DFT results

| crystal | symmetry | system | experiment | functional | remark | result |
|---|---|---|---|---|---|---|
| InGa3As3Sb | Cm | - | - | GGA-PBEsol | - | bulk modulus B 60 GPa |
| wurtzite GaP | P63mc | (11-20) surface, 3.8 Å film | GaP (cubic, F-43m): electron affinity = 3.8 eV | HSE06@PBE | - | EA 3.55 eV |
| Sr2ZrNbO6 | Fm-3m | - | - | MACE-MPA-0 (machine-learned potential) | doubtful: the cell and its end members may not have kept one structure | enthalpy of mixing ΔH_mix from the Pm-3m end members SrNbO3 and SrZrO3 16.43 meV/atom |
| Co2ZnSn | P4/mmm | - | - | MACE-MPA-0 (machine-learned potential) | - | Voigt–Reuss–Hill shear modulus 60.88 GPa; aggregate Young's modulus Y (VRH) 160.8 GPa; elastic tensor component C11 196.1 GPa; elastic tensor component C12 129.9 GPa; elastic tensor component C13 120.9 GPa; elastic tensor component C33 209.2 GPa |